1. CuPt-type InGaAs2, ε_[0001] = +1.5%, uniaxial: SCAN average volume per atom 25.7 Å3/atom
2. TaW2Mo2C5 (space group P3m1), pressure: 6 GPa: PBEsol N(E) within ~0.2 eV of EF 0.284 states/eV per atom